Computed values

formula; symmetry; case; method; remark; m_e* [mₑ]
SnSiO4; P2; uniaxially strained by +1% along [010]; PBEsol+D3; -; 0.46
Mg3ZnO4; P3m1; -; DFT-PBE; -; 0.31
MgSn3O4; P4mm; -; DFT-r2SCAN; -; 0.49
InGa3S4; P3m1; -; rev-vdW-DF2; -; 0.17
Pb2ScTaO6; P4/mmm; -; DFT-r2SCAN; doubtful; 0.47
WSSe; -; 2D sheet, in-plane uniaxial ε = +3%, ⊥ shortest lattice translation, other dimensions kept constant; RPBE; -; 0.34
BaCuOF; P4/nmm; -; revPBE; -; 0.45
MoSeTe; P-6m2; +2.25% biaxial strain in the (0001) plane, other dimensions held; DFT-r2SCAN; -; 0.65
ScTaO4; I41md; -; DFT-PBEsol; -; 0.88
cubic BN; -; -; DFT-PBE; -; 0.39
YSc2InN4; Cm; -; DFT-PBEsol; doubtful; 0.40
NaLiS2; P3m1; -; DFT-PBEsol; -; 0.50